BLYP predicts that V$_{La}^{×}$ (site 1 of 3) in La$_{7}$Ir$_{3}$ [P6$_{3}$mc, no. 186] (40-atom cell) has a near-Fermi-level density of states (DOS, window half-width ≈ 0.4 eV) of 1.086 states/eV per atom.
r2SCAN gives Zn$_{Fe}$ in fct iron platinum (12.5% Zn) a near-Fermi-level density of states (DOS, window half-width ≈ 0.4 eV) of 0.573 states/eV per atom, a degree of spin polarisation around E$_{F}$ of -53.00 %, a M$_{tot}$ per cell of 25.31 μB and a maximum local spin moment of 3.351 μB.
r2SCAN predicts that Ta$_{Sc}$ (next to 1 Pd, 4 Rh and 3 Zn) in Sc$_{4}$Rh$_{2}$PdZn [R-3m, no. 166] (1 in 16) has a near-Fermi-level density of states (DOS, window half-width ≈ 0.4 eV) of 0.593 states/eV per atom.
vdW-DF2 gives Ir3S8 [R-3] a near-Fermi-level density of states (DOS, window half-width ≈ 0.4 eV) of 0.296 states/eV per atom.